N2SiTi3 in P63/mmc, dilute Cu impurity by r2SCAN (remark: it replaces Si; with a chemical potential of -0.39 eV for the replaced atom) -> heat of solution from its element 0.08 eV
orthorhombic Ni2Si, dilute Ta impurity by r2SCAN (remark: it replaces Si; with a chemical potential of -1.27 eV for the replaced atom) -> heat of solution from its element 0.35 eV
intermetallic FeNi8 in I4/mmm, dilute Cu impurity by r2SCAN (remark: it replaces Ni; with a chemical potential of 0.0 eV for the replaced atom) -> heat of solution from its element 0.28 eV
TaFe2 in P63/mmc, dilute Cu solute by r2SCAN (remark: it replaces Fe; with a chemical potential of -0.05 eV for the replaced atom) -> heat of solution from its element 0.51 eV
vanadium nickel phosphide VNiP in Pnma, dilute Al impurity by r2SCAN (remark: it replaces P; with a chemical potential of -1.81 eV for the replaced atom) -> heat of solution from its element -0.20 eV
iridium silicide Ir3Si4 in Pnma, dilute As impurity by r2SCAN (remark: it replaces Si; with a chemical potential of -0.45 eV for the replaced atom) -> heat of solution from its element 0.68 eV
manganese gallium germanide MnGaGe in P4/nmm, dilute In impurity by r2SCAN (remark: it replaces Ga; with a chemical potential of -0.16 eV for the replaced atom) -> heat of solution from its element 0.19 eV
intermetallic YZnSn2 in P4/nmm, dilute Cu impurity by r2SCAN (remark: it replaces Zn; with a chemical potential of -0.14 eV for the replaced atom) -> heat of solution from its element -0.11 eV
perovskite CaO3Ru, dilute As impurity by r2SCAN (remark: it replaces Ru; with a chemical potential of -1.4 eV for the replaced atom) -> heat of solution from its element -1.54 eV
hcp Zr, dilute Mg impurity by r2SCAN (remark: it replaces Zr) -> heat of solution from its element 0.10 eV, heat of solution at saturation 0.15 eV, change of volume -2.9 Å³ per solute atom, strongest binding with a neighbouring vacancy 0.00 eV
C15 LaNi2, dilute Cu impurity by r2SCAN (remark: it replaces La; with a chemical potential of -0.23 eV for the replaced atom) -> heat of solution from its element -0.05 eV
Ru, dilute Ag impurity by r2SCAN (remark: it replaces Ru) -> heat of solution from its element 2.01 eV, heat of solution at saturation 2.01 eV, change of volume 3.0 Å³ per solute atom, strongest binding with a neighbouring vacancy 0.38 eV
intermetallic ErCu4Al8 in I4/mmm, dilute Ta impurity by r2SCAN (remark: it replaces Al; with a chemical potential of -0.06 eV for the replaced atom) -> heat of solution from its element 0.51 eV
η-carbide-type Fe3Mo3N, dilute O-for-N substitution (O(N)) by r2SCAN (remark: with a chemical potential of -1.09 eV for the replaced atom) -> heat of solution from its element -1.78 eV
antiperovskite Ba3SnO in Pm-3m, dilute Al solute by r2SCAN+rVV10 (remark: it replaces Sn; with a chemical potential of -2.71 eV for the replaced atom) -> heat of solution from its element -0.40 eV
TiTaN2 in P4/mmm, dilute Cu solute by r2SCAN (remark: it replaces Ta; with a chemical potential of -1.56 eV for the replaced atom) -> heat of solution from its element 0.32 eV
titanium aluminum nitride Ti2AlN in P63/mmc, dilute Mo impurity by r2SCAN (remark: it replaces Al; with a chemical potential of -0.78 eV for the replaced atom) -> heat of solution from its element 0.43 eV
molybdenum telluride MoTe2 in P21/m, dilute Ga impurity by r2SCAN+rVV10 (remark: it replaces Te; with a chemical potential of -0.29 eV for the replaced atom) -> heat of solution from its element 0.61 eV
intermetallic Sr3Ir4Ga4 in I-43m, dilute Nb impurity by r2SCAN (remark: it replaces Ga; with a chemical potential of -1.1 eV for the replaced atom) -> heat of solution from its element 0.30 eV
intermetallic Mg2Pt in I4/mcm, dilute Ni impurity by r2SCAN (remark: it replaces Pt; with a chemical potential of -1.69 eV for the replaced atom) -> heat of solution from its element 0.12 eV
yttrium nickel arsenide YNi4As2 in P42/mnm, dilute Mn impurity by r2SCAN (remark: it replaces Ni; with a chemical potential of 0.0 eV for the replaced atom) -> heat of solution from its element -0.12 eV
α-CNb2 in Pnma, dilute O-for-C substitution (O(C)) by r2SCAN (remark: with a chemical potential of -1.77 eV for the replaced atom) -> heat of solution from its element -4.21 eV
niobium nickel phosphide NbNiP in Pnma, dilute Sn impurity by r2SCAN (remark: it replaces P; with a chemical potential of -1.51 eV for the replaced atom) -> heat of solution from its element 1.32 eV
chromium nickel silicide CrNiSi in Pnma, dilute Ag impurity by r2SCAN (remark: it replaces Cr; with a chemical potential of -0.33 eV for the replaced atom) -> heat of solution from its element 0.89 eV
lautite (CuAsS) in Pnma, dilute V solute by r2SCAN (remark: it replaces Cu; with a chemical potential of -0.17 eV for the replaced atom) -> heat of solution from its element 0.00 eV
AlB2Fe2 MAB phase, dilute S impurity by r2SCAN (remark: it replaces Al; with a chemical potential of -0.51 eV for the replaced atom) -> heat of solution from its element 3.08 eV
fluorite-type CoSi2, dilute Pt impurity by r2SCAN (remark: it replaces Co; with a chemical potential of -1.2 eV for the replaced atom) -> heat of solution from its element -1.43 eV
cobalt nickel silicide CoNi3Si8 in Pm-3m, dilute B-for-Si substitution (B(Si)) by r2SCAN (remark: with a chemical potential of -0.21 eV for the replaced atom) -> heat of solution from its element 1.33 eV
chromium nickel phosphide CrNiP in Pnma, dilute Rh impurity by r2SCAN (remark: it replaces Cr; with a chemical potential of -0.87 eV for the replaced atom) -> heat of solution from its element -0.72 eV
molybdenum nitride MoN in P63/mmc, dilute Ni impurity by r2SCAN (remark: it replaces Mo; with a chemical potential of 0.0 eV for the replaced atom) -> heat of solution from its element 1.02 eV
Fe2W Laves phase, dilute Ni impurity by r2SCAN (remark: it replaces Fe; with a chemical potential of 0.0 eV for the replaced atom) -> heat of solution from its element -0.07 eV
phi-Al10Mn3, dilute Sn impurity by r2SCAN (remark: it replaces Al; with a chemical potential of -0.1 eV for the replaced atom) -> heat of solution from its element 0.79 eV